Q: What does r2SCAN give for S6Se2V5 in C2/m?
A: The mh at 16° to the (001) plane normal is 0.79 m_e, the m* of holes at 16° from the a-axis is 4.8 m_e and the m*h,b is 5.8 m_e.

Q: What does r2SCAN+rVV10 give for KS3Sb in P2_1?
A: The hole mass mh at 29 degrees from [101] is 0.47 m_e, the m*h,b is 1.8 m_e and the mh* along [10−1] is 3.7 m_e.